DFT (PBEsol) predicts that 3e15 cm-3 doped 3C-BP of thickness 20 µm has an energy above the parent binary compounds of 0.0 meV per atom.